First-principles data

Compound	Symmetry	System	Theory	Remark	E_f [eV]
BaIrPdIn₂	P4/nmm	In_Ir[0], 30-atom cell, chemical potentials of the pure elements	r2SCAN	-	-0.06
ScSb₃Se₄Te₂	P1	Va_Te[0] (site 1 of 2), 30-atom cell, chemical potentials of the pure elements	r2SCAN+rVV10	doubtful: it includes the strain energy of another functional's geometry	1.51
MoCuAl₂	Cmmm	Mo_Cu[0], 32-atom cell, chemical potentials of the pure elements	HSE06	doubtful: it includes the strain energy of another functional's geometry	1.06
Nb₆PtGe	Pm-3	Va_Ge[0], 32-atom cell, chemical potentials of the pure elements	MACE-MPA-0 (machine-learned potential)	-	3.78
Na₂SrPbCl₆	R3	Na_Sr[0], 40-atom cell, chemical potentials of the pure elements	r2SCAN+rVV10	doubtful: it includes the strain energy of another functional's geometry	4.91
Zr₄Mo₄CN₇	Pm	Va_Zr[0] (site 2 of 4), 32-atom cell, chemical potentials of the pure elements	PET-OMAD-S (machine-learned potential)	-	3.43
Sn₄S₄Se₃Te	Pm	Va_S[0] (site 4 of 4), 24-atom cell, chemical potentials of the pure elements	rVV10	-	1.33
Ca₃Sc₂HfAs₆	C2/m	Va_Sc[0], 36-atom cell, chemical potentials of the pure elements	PBEsol	-	4.70
La₃ZnO	Imma	Va_O[0], 30-atom cell, chemical potentials of the pure elements	MACE-MPA-0 (machine-learned potential)	-	6.74
Mg₂IrCu₃	R-3m	Mg_Ir[0], 24-atom cell, chemical potentials of the pure elements	LDA	-	0.95
Sr3PdSn3Bi2	P31m	neutral Sn-on-Bi antisite, 27-atom cell, from the pure elements	LDA	doubtful: it includes the strain energy of another functional's geometry	0.28
TiRuNiAl	F-43m	Ti_Ni[0], 32-atom cell, chemical potentials of the pure elements	LAK	doubtful: it includes the strain energy of another functional's geometry	0.97
Zn₈S₅Se₃	Pmm2	Se_S[0] (site 3 of 3), 32-atom cell, chemical potentials of the pure elements	PBEsol+D3(BJ)	-	0.86
In₄PAs₂Sb	I-4	Asᵢ[0], 32-atom cell, chemical potentials of the pure elements	MACE-MPA-0 (machine-learned potential)	-	1.81
Ti₂VCN₂	I4mm	Va_V[0], 30-atom cell, chemical potentials of the pure elements	HSE06	doubtful: it includes the strain energy of another functional's geometry	1.87
Hf₂ZrS₄Se₂	-	Va_Zr[0] in a sheet, 36-atom cell, chemical potentials of the pure elements	SCAN	doubtful: it includes the strain energy of another functional's geometry	8.19